First-principles data

[HSE06 with spin-orbit coupling] TlGeI2Br (Cm): single-axis share of the spin texture at the conduction band minimum in HSE06 = 85 %, HSE06 spin-splitting energy ΔE at the CBM = 51 meV, HSE06 band-gap energy (SOC included) = 0.92 eV, single-axis spin fraction at the valence band edge in HSE06 = 79 %, spin splitting at the top of the valence band with the HSE06 hybrid functional = 2 meV, CBM Rashba splitting coefficient calculated with HSE06 = 1.34 eV Å
[HSE06 with spin-orbit coupling] CdAs2 (I4_122): single-axis share of the spin texture at the conduction band minimum in HSE06 = 86 %, HSE06 spin-splitting energy ΔE at the CBM = 0.000 meV, HSE06 band-gap energy (SOC included) = 0.92 eV, single-axis spin fraction at the valence band edge in HSE06 = 95 %, spin splitting at the top of the valence band with the HSE06 hybrid functional = 4 meV, CBM Rashba splitting coefficient calculated with HSE06 = 0.13 eV Å; vs observed: band gap 1.0 eV (approximate value, crystalline)